Calculated properties

Task: estimate the DFT (PBE) result for the (11-20) surface of TaNbC (P3m1) (4.7 Å film).
Answer: WF 3.07 eV

Task: estimate the PBE+D3(BJ) result for a sheet of PbCdTe2 (remark: doubtful).
Answer: WF 2.70 eV

Task: estimate the DFT (PBEsol) result for the NiPt(11-20) surface (R-3m, No. 166) (6.7-Å-thick slab).
Answer: WF 4.89 eV

Q: What does DFT-LDA give for the (100) surface of theta-Al2Cu (I4/mcm) (12.0 Å film)?
A: The WF is 4.54 eV.